Rb2CaPbO4 (space group P2/m) was studied in HLE17, where its m_h* (harmonic average over directions) equals 1.817 mₑ. Within optB86b-vdW, Mg3Pb2HgS6 (space group No. 156) (remark: doubtful) is found to have a m_h* (harmonic average over directions) of 0.998 mₑ. Within HLE17, TiSi2C3 (space group No. 156) is found to have a m_h* (harmonic average over directions) of 0.744 mₑ. ordered SrSe0.25S0.75 (space group No. 65) was studied in HISS+SOC, where its m_h* (harmonic average over directions) equals 0.566 mₑ, its Hill-averaged shear modulus G_H equals 34.36 GPa, its E_VRH equals 84.37 GPa, its ω_max(Γ) of the simulation cell equals 242.6 1/cm, its Poisson's ratio from the Hill-averaged bulk and shear moduli equals 0.228 and its polycrystalline longitudinal sound velocity equals 5.012 km/s. Within WC, Al3P2N (space group No. 119) (remark: doubtful) is found to have a m_h* (harmonic average over directions) of 0.370 mₑ. Within r²SCAN+D3(BJ), ordered Cd0.8Hg0.2Te (space group No. 160) is found to have a m_h* (harmonic average over directions) of 0.151 mₑ. LuScS2F2 (space group No. 74) was studied in r²SCAN+SOC, where its m_h* (harmonic average over directions) equals 0.495 mₑ and its ScSF–LuSF mixing energy (P4/nmm endmembers as reference) equals 11.90 meV per atom. Within HSEsol, Li2Tl2STe2Se (space group No. 5) is found to have a m_h* (harmonic average over directions) of 0.322 mₑ, a Hill-averaged shear modulus G_H of 13.57 GPa, an E_VRH of 35.53 GPa, an ω_max(Γ) of the simulation cell of 370.4 1/cm, a Li2Tl2STe3–Li2Tl2SSe3 mixing energy (C2 endmembers as reference) of 4.898 meV per atom and a Poisson's ratio from the Hill-averaged bulk and shear moduli of 0.309. Within PBEsol, Mg4Se7O (space group No. 146) is found to have a m_h* (harmonic average over directions) of 0.653 mₑ, a Hill-averaged shear modulus G_H of 18.69 GPa, an E_VRH of 50.34 GPa, an ω_max(Γ) of the simulation cell of 487.7 1/cm, a MgO2–MgSe2 mixing energy (Pa-3 endmembers as reference) of 38.25 meV per atom and a Poisson's ratio from the Hill-averaged bulk and shear moduli of 0.347. Within PBEsol, K2PtP2 (space group No. 63) (remark: doubtful) is found to have a m_h* (harmonic average over directions) of 0.402 mₑ. Within r2SCAN, Cs2MgI3Br (space group No. 71) (remark: doubtful) is found to have a m_h* (harmonic average over directions) of 3.255 mₑ. Within PBEsol+D3, CsHgBrICl (space group P21/m) is found to have a m_h* (harmonic average over directions) of 1.425 mₑ. Bi2TaNbO8 (space group No. 3) was studied in AM05, where its m_h* (harmonic average over directions) equals 0.861 mₑ. K2ZrBr5I (space group I4mm) was studied in PBEsol (remark: doubtful), where its m_h* (harmonic average over directions) equals 0.933 mₑ. Within AK13, CdPbO3 (space group No. 148) is found to have a m_h* (harmonic average over directions) of 2.018 mₑ. Within optB88-vdW, Mg4TeS2Se (space group No. 25) (remark: doubtful) is found to have a m_h* (harmonic average over directions) of 0.675 mₑ. BeCd2ZnSe4 (space group R3m) was studied in LMBJ, where its m_h* (harmonic average over directions) equals 0.499 mₑ. Pb6STe5 (space group No. 12) was studied in PBEsol (remark: doubtful), where its m_h* (harmonic average over directions) equals 0.111 mₑ. Within r²SCAN+D3(BJ), Sr3Bi2Se4Te2 (space group No. 166) is found to have a m_h* (harmonic average over directions) of 0.723 mₑ. Within PBEsol, Ga3Al3P4As2 (space group No. 25) is found to have a m_h* (harmonic average over directions) of 0.242 mₑ, a Hill-averaged shear modulus G_H of 46.41 GPa, an E_VRH of 116.8 GPa, a Poisson's ratio from the Hill-averaged bulk and shear moduli of 0.259 and a Vickers hardness predicted by an empirical model of 7.009 GPa. Within SOGGA, Mg2Hg4SeS5 (space group Cm) is found to have a m_h* (harmonic average over directions) of 0.202 mₑ and a MgHg2S3–MgHg2Se3 mixing energy (Imm2 endmembers as reference) of 7.374 meV per atom. Within r2SCAN, RbIrSe2 (space group R3m) is found to have a m_h* (harmonic average over directions) of 0.919 mₑ. Within r2SCAN, KRbSiF2Cl4 (space group No. 8) (remark: doubtful) is found to have a m_h* (harmonic average over directions) of 1.571 mₑ. Within HISS+SOC, Sr3As2P (space group No. 189) is found to have a m_h* (harmonic average over directions) of 0.555 mₑ. Within LDA, Mg8SeSTe6 (space group No. 6) is found to have a m_h* (harmonic average over directions) of 0.655 mₑ. Within HISS, AlB2AsPSb (space group No. 8) is found to have a m_h* (harmonic average over directions) of 0.276 mₑ, a Hill-averaged shear modulus G_H of 84.66 GPa, an E_VRH of 202.8 GPa, an ω_max(Γ) of the simulation cell of 722.5 1/cm, an AlB2P2Sb–AlB2As2Sb mixing energy (P3m1 endmembers as reference) of 1.210 meV per atom and a Poisson's ratio from the Hill-averaged bulk and shear moduli of 0.198. KTiO3 (space group No. 12) was studied in HSEsol+SOC (remark: doubtful), where its m_h* (harmonic average over directions) equals 2.996 mₑ. Within PBEsol, MgCd3S2Te2 (space group No. 6) is found to have a m_h* (harmonic average over directions) of 0.250 mₑ, a Hill-averaged shear modulus G_H of 14.37 GPa, an E_VRH of 39.16 GPa, a Poisson's ratio from the Hill-averaged bulk and shear moduli of 0.362 and a polycrystalline longitudinal sound velocity of 3.677 km/s. NaLiZnTe2 (space group No. 156) was studied in optB86b-vdW, where its m_h* (harmonic average over directions) equals 0.373 mₑ. MgSnPAs (space group I212121) was studied in PBEsol, where its m_h* (harmonic average over directions) equals 0.196 mₑ, its Hill-averaged shear modulus G_H equals 23.53 GPa, its E_VRH equals 61.82 GPa, its Poisson's ratio from the Hill-averaged bulk and shear moduli equals 0.313 and its polycrystalline longitudinal sound velocity equals 4.677 km/s. La2TaVO8 (space group No. 119) was studied in EV93 (remark: doubtful), where its m_h* (harmonic average over directions) equals 5.024 mₑ. Within WC, Li2HgGeS2Te2 (space group No. 42) (remark: doubtful: the gap is so narrow that the bands may be inverted) is found to have a m_h* (harmonic average over directions) of 0.665 mₑ.